{"formula": "trigonal Sr₂H₃Br", "sg": "P-3m1", "xc": "HSE", "computed band gap [eV]": 3.05}
{"formula": "MgGeN2", "sg": "R-3m", "case": "-2% biaxial strain in the (10-10) plane", "xc": "PBEsol on HSE06 bands with spin–orbit coupling", "μn (directional avg., T = 300 K) [cm²/(V s)]": 384.3, "directionally averaged electron mobility in the plane of the applied strain at T = 300 K [cm²/(V s)]": 339.0, "electron mobility perpendicular to the strained plane at 300 K [cm²/(V s)]": 474.9, "directionally averaged hole mobility at 300 K [cm²/(V s)]": 58.29, "hole mobility at 300 K averaged over directions in the strained plane [cm²/(V s)]": 76.71, "p-type carrier mobility at 300 K, perpendicular to the plane of applied strain [cm²/(V s)]": 21.43}
{"formula": "orthorhombic Zr₄N₃", "sg": "Cmmm", "xc": "r²SCAN", "volume [A^3/atom]": 13.8}
{"formula": "monoclinic SrCaGe₂TeS₃", "sg": "Pm", "xc": "r²SCAN", "lowest zone-center optical phonon frequency (negative if imaginary) [cm-1]": 22.58}
{"formula": "trigonal Zr₂TiMo₃N₆", "sg": "P312", "xc": "PET-OMat-S (machine-learned potential)", "heat of formation [eV per atom]": -0.94}
{"formula": "Cd3HgS3Se", "sg": "Pm", "xc": "HSE12s", "computed band gap [eV]": 1.43}
{"formula": "BaSr2CaO4", "sg": "P4/mmm", "xc": "SevenNet-0 (machine-learned potential)", "θD^el [K]": 382.6}
{"formula": "tetragonal BaSr₃Hf₄O₁₂", "sg": "P4/mmm", "case": "fixed BaSr₃Ti₄O₁₂ cell", "xc": "GGA-PBEsol", "computed band gap [eV]": 3.62}
{"formula": "rhombohedral BaSrPtZn", "sg": "R3m", "xc": "GGA-PBEsol", "electronic DOS in a window of about ±0.2 eV centered on the Fermi energy [states/eV per atom]": 0.671, "G_VRH [GPa]": 8.84, "isotropic Young's modulus in the Voigt–Reuss–Hill (VRH) scheme [GPa]": 23.54, "C11 [GPa]": 56.79, "C12 [GPa]": 32.58, "C13 [GPa]": 9.40}
{"formula": "rhombohedral Nb₂B", "sg": "R-3m", "case": "fixed Zr₂B cell", "xc": "GGA-PBEsol", "electronic DOS in a window of about ±0.2 eV centered on the Fermi energy [states/eV per atom]": 1.153}
{"formula": "monoclinic lanthanum scandate", "sg": "P2₁/m", "xc": "PET-OMat-S (machine-learned potential)", "lowest zone-center optical phonon frequency (negative if imaginary) [cm-1]": 101.8, "direction-averaged lattice contribution to the thermal conductivity at 300 K [W m-1 K-1]": 3.742, "isotopically pure lattice thermal conductivity κ_pure at 300 K, averaged over x, y and z [W m-1 K-1]": 3.744}
{"formula": "inverse Heusler Co₂NiGa", "xc": "r²SCAN", "electronic DOS in a window of about ±0.2 eV centered on the Fermi energy [states/eV per atom]": 1.117, "avg. Fermi velocity vF [10⁵ m/s]": 2.832, "DOS spin polarization near EF [%]": -70.69, "largest local magnetic moment (spin contribution) [μ_B]": 2.054}